When EuGa₂O(BO₃)₂ (space group C2) is calculated with r2SCAN, the atomic volume is 14.2 Å³ per atom.